Computed values

Q: What does r2SCAN give for Mg2VO4 in Fd-3m?
A: The volume is 10 Å³/atom.

Q: What does r2SCAN+D3(BJ)-ATM give for the (010) Zr2Ti3Ge4 surface in P2_1/c (3.4 Å film)?
A: The E_vac − EF is 3.5 eV.

Task: estimate the PET-MAD-S 1.6 (machine-learned potential) result for a neutral vacant As site (site 1 of 2) in Sc5TiAs6 in C2/m (36-atom cell, from the pure elements).
Answer: E_f 3.6 eV

Q: What does r2SCAN+D3(BJ) give for Ti2Sn6S2AsSe13 in Cm?
A: The DOS near EF (about ±0.4 eV) is 0.223 states/eV per atom.

Q: What does PBEsol give for the (100) K2MgSnTe4 surface in I-42m (4.3 Å film)?
A: The surface energy per unit area is 0.2 J m-2.

Task: estimate the r2SCAN+D3(BJ) result for a neutral interstitial H atom in CrI3 in P-31m (24-atom cell, Cr-rich).
Answer: E_f 1.2 eV

Q: What does HSE06 give for CsLiHgF6 in P312?
A: The computed bandgap is 0.0 eV.

Task: estimate the PET-OMat-S (machine-learned potential) result for YPd4Ga8 in I4/mmm.
Answer: isotropic shear modulus μ (Hill approximation) 38.75 GPa, polycrystalline Young's modulus (Hill) 103.0 GPa, C11 158.8 GPa, C12 80.20 GPa, C13 70.71 GPa and C33 147.8 GPa